{"formula": "Cs2SeS4", "sg": "C2/m, No. 12", "xc": "r²SCAN+rVV10", "calculated direct band gap [eV]": 1.72}
{"formula": "Rb3VCl7", "sg": "P4/mbm, No. 127", "xc": "HSE06", "calculated direct band gap [eV]": 2.01}
{"formula": "K2CeAcTe4", "sg": "P2/m, No. 10", "xc": "r²SCAN+rVV10", "calculated direct band gap [eV]": 1.07, "calculated fundamental gap including spin–orbit effects [eV]": 1.00}
{"formula": "ScCrO2Cl2", "sg": "Pmm2", "xc": "r²SCAN+U+rVV10", "calculated direct band gap [eV]": 2.36}